Simulation summary

Task: estimate the GGA-PBEsol result for neutral antisite palladium on the aluminum sublattice in Sr3Pd7Al2 (space group C2/m, #12) (36-atom supercell).
Answer: electronic density of states near the Fermi level (within about 0.4 eV) 0.386 states/eV per atom